DFT results

- initially bare tetragonal SrTiO3(001), SrO-ended, after replacing 9.9 O per nm² by 2 F each, 1.21 nm² cell: r2SCAN+rVV10 (remark: a rebuilt layer, which a real surface needn't reach; from a provisional projection) initial-state average ICOHP of the back bonds to O left unbroken, for surface Ti that gains 2 added F neighbours -4.42 eV, ⟨ICOHP⟩ of intact Ti–O backbonds, after modification, surface Ti with 2 added F -5.18 eV